Computed values

At the r²SCAN level, a defect pair of N incorporated on the P sublattice and S incorporated on the P sublattice in zinc-blende gallium phosphide (charge state +1, Cs symmetry) shows a mean bond length d_N–Ga from the defect N to its 4 nearest Ga atoms (64-atom host supercell, 1×1×1 k-mesh) of 2.065 Å and a net spin magnetic moment of 0 μB.